When a substrate-free cubic CeO₂ film (Fm-3m fluorite phase, (111) orientation, 5 cation layers) (with 3 HCl taken up on each face per 51 Å² cell) is calculated with r2SCAN+rVV10 (remark: not checked against measurements), the mean bond length of surface oxygen with 3 cation neighbours is 2.19 Å, the average Bader charge of 3-fold coordinated surface O is -1.10 e, the mean bond length of surface oxygen with 4 cation neighbours is 2.36 Å, the average Bader charge of 4-fold coordinated surface O is -1.18 e, the average metal–OH bond length of surface μ_3-OH is 2.43 Å and the average Bader charge of surface OH bonded to 3 cations is -0.64 e.